AM05 run on zinc-blende SiGe (space group F-43m, cubic), neutral Si vacancy (VSi), calculated in a cell of 54 atoms finished: largest spin moment on one atom = 0.003 μB
PBE+U run on rutile-type cobalt difluoride, (100) face, 4.6 Å slab finished: largest spin moment on one atom = 2.736 μB
BLYP run on Mg2VBr6 (space group P-31m) finished: largest spin moment on one atom = 2.689 μB
LDA (VWN) run on MnBi2Se2Te2 (space group R-3m, rhombohedral), isolated sheet, number of layers: 1 finished: largest spin moment on one atom = 4.200 μB
r²SCAN run on Mn3O4 (space group I41/amd) (remark: not the ground state) finished: largest spin moment on one atom = 4.427 μB; vs measured: ordered moment = 3.25 μB (hausmannite, for Mn, 4.7 K, octahedral B' site)
GGA-PBE run on MgZnO2 (space group Pm, monoclinic), N atom occupying an O lattice site (NO) (site 6 of 8), with 6.25% nitrogen (remark: doubtful) finished: largest spin moment on one atom = 0.464 μB
RPBE run on Fe2AsPTe6, isolated sheet finished: largest spin moment on one atom = 0.052 μB
vdW-DF-cx run on MnNi2Cl6 (space group C2/m, monoclinic), isolated sheet, number of layers: 1 finished: largest spin moment on one atom = 4.583 μB